First-principles data

At the r2SCAN level, Pd2ZnIn (P4/mmm) shows an interband imaginary permittivity ε″ at 0.5 eV of 35, an interband imaginary permittivity ε″ at 0.75 eV of 11, an interband imaginary permittivity ε″ at 1 eV of 4.9, an interband imaginary permittivity ε″ at 1.25 eV of 2.9, an interband imaginary permittivity ε″ at 1.5 eV of 2.3 and an interband imaginary permittivity ε″ at 2 eV of 3.1.

At the r2SCAN shifted to the HSE06 gap with spin–orbit coupling level, triclinic Bi2O2(SO3) (P1) shows a photon energy hν at the 1 per micron onset of direct absorption of 3.30 eV, a computed absorption onset relative to the band gap of 0.71 eV, a photon energy hν at the 10 per micron onset of direct absorption of 3.51 eV, an α_direct at λ = 589 nm of 0.00 per μm and a photovoltaic efficiency limit of a 0.5 μm film from direct optical transitions of 1.7 %.

According to r2SCAN, rhombohedral LaRhIr2Al4 (R-3m) has a La 5d projected DOS at the Fermi level (states/eV per La atom) of 0.74, a La 4f projected DOS at the Fermi level (states/eV per La atom) of 0.090, a Rh 4d projected DOS at the Fermi level (states/eV per Rh atom) of 0.25, an Ir 5d projected DOS at the Fermi level (states/eV per Ir atom) of 0.31 and an Al 3p projected DOS at the Fermi level (states/eV per Al atom) of 0.21.

At the r2SCAN+rVV10 level, orthorhombic Mg2BiBr (Cmcm) shows an E_form of -0.77 eV atom⁻¹.

According to r2SCAN, tetragonal Ti4Fe3Pd (P4/mmm) has a reflectivity for light of wavelength 450 nm of 46 %, a reflectivity for light of wavelength 550 nm of 49 %, a reflectivity for light of wavelength 633 nm of 55 % and a reflectivity for light of wavelength 650 nm of 57 %.

According to r2SCAN+rVV10, monoclinic Ba2AuAs2 (C2/m) has a G of 27.9 GPa, an elastic modulus of 70.7 GPa, a ν of 0.27, a mass density of 7.02 g/cm^3, a modulus of hydrostatic compression of 49.8 GPa and a universal anisotropy of 0.36.

According to r2SCAN+rVV10, rhombohedral Rb3La3US8 (R-3m) has an electron mass m* in the basal (ab) plane of 2.0 m0.

At the r2SCAN level, hexagonal SrAu6In4 (P-6) shows a N(EF) with SOC of 0.39 per eV per atom.

At the r2SCAN level, monoclinic Ca3LaIr2 (C2/m) (remark: metallic, and in good metals electrons carry most of the heat) shows a Pugh's ratio B/G of 2.42, a speed of sound (longitudinal) of 3.35 km/s, a sound velocity vT (shear mode) of 1.73 km/s, an average elastic wave velocity vm of 1.94 km/s, a TD of 194 K and a κL,min of 0.43 W/m·K.

According to r2SCAN+U, TlAg2CeBr6 (R3) has an effective density of states for holes at T = 300 K of 1.4e+21 cm^-3, an energy separation to the next valence band of the same spin of 0.00 eV and a splitting between the highest spin-up and highest spin-down valence states of 0.01 eV.

According to r2SCAN, tetragonal HfNb2Mo3 (P4/mmm) has an interband imaginary permittivity ε″ at 0.5 eV of 94, an interband imaginary permittivity ε″ at 0.75 eV of 53, an interband imaginary permittivity ε″ at 1 eV of 40, an interband imaginary permittivity ε″ at 1.25 eV of 29, an interband imaginary permittivity ε″ at 1.5 eV of 18 and an interband imaginary permittivity ε″ at 2 eV of 18.

At the r2SCAN level, Cu4SbP10 (R3m) shows an interband imaginary permittivity ε″ at 3 eV of 15 and an interband imaginary permittivity ε″ at 5 eV of 11.

According to r2SCAN, tetragonal Zr3Zn2Al (P4/mmm) has a zirconium 4d occupation number per atom of 3.4, a centre of gravity of the occupied Zr 4d states with respect to the Fermi energy of -1.73 eV, a zinc 3d occupation number per atom of 9.9, a centre of gravity of the occupied Zn 3d states with respect to the Fermi energy of -7.26 eV, an aluminum 3p occupation number per atom of 2.3 and a centre of gravity of the occupied Al 3p states with respect to the Fermi energy of -2.74 eV.

At the r2SCAN shifted to the HSE06 gap with spin–orbit coupling level, CsLiTlSb (R3m) shows a computed absorption onset relative to the band gap of 0.31 eV, a photon energy hν at the 10 per micron onset of direct absorption of 1.48 eV, an α_direct at λ = 589 nm of 25 per μm and a photovoltaic efficiency limit of a 0.5 μm film from direct optical transitions of 14.7 %.

According to r2SCAN+rVV10, monoclinic Tl2BaPbCl6 (P21/c) has an average net Bader charge per Tl atom of 0.75 e, an average net Bader charge per Ba atom of 1.61 e, an average net Bader charge per Pb atom of 1.34 e and an average net Bader charge per Cl atom of -0.74 e.

According to r2SCAN, orthorhombic SrAu2Al5 (Immm) has a CIELAB lightness L* of 81, a redness (a*) of -2, a CIE b* of -5 and a metric chroma C*ab of 5.

At the r2SCAN level, tetragonal V3P (P42/n) shows a G of 98.8 GPa, an elastic modulus of 257 GPa, a ν of 0.30, a mass density of 5.99 g/cm^3, a modulus of hydrostatic compression of 214 GPa and a universal anisotropy of 0.71.

At the r2SCAN level, monoclinic PtAuSb (C2/m) shows an interband imaginary permittivity ε″ at 3 eV of 12 and an interband imaginary permittivity ε″ at 5 eV of 6.9.

At the r2SCAN level, tetragonal Y2TiIr4Si3 (P-4m2) shows a CIELAB lightness L* of 73, a redness (a*) of 2, a CIE b* of -3 and a metric chroma C*ab of 3.

According to r2SCAN, tetragonal CrRu4Al3 (I4/mmm) has a reflectivity for light of wavelength 450 nm of 60 %, a reflectivity for light of wavelength 550 nm of 61 %, a reflectivity for light of wavelength 633 nm of 63 % and a reflectivity for light of wavelength 650 nm of 63 %.

At the r2SCAN+rVV10 level, triclinic C14H12Cl2OS (P1) shows a V/N of 10.8 Å3/atom.

At the r2SCAN level, tetragonal TiFeRhPt (I-4m2) shows an interband imaginary permittivity ε″ at 0.5 eV of 31, an interband imaginary permittivity ε″ at 0.75 eV of 17, an interband imaginary permittivity ε″ at 1 eV of 16, an interband imaginary permittivity ε″ at 1.25 eV of 30, an interband imaginary permittivity ε″ at 1.5 eV of 31 and an interband imaginary permittivity ε″ at 2 eV of 38.

According to r2SCAN+rVV10 shifted to the HSE06 gap, monoclinic C2H4AgN5O5 (Cc) has a long-wavelength index of refraction of 1.73, an ion-clamped dielectric constant of 2.99, a RI at 589 nm of 1.76, a long-wavelength birefringence of 0.140, a birefringence Δn at 589 nm of 0.148 and a constringence of 39.

According to r2SCAN, hexagonal Ca3In (P63/mmc) has an average net Bader charge per Ca atom of 1.17 e and an average net Bader charge per In atom of -3.51 e.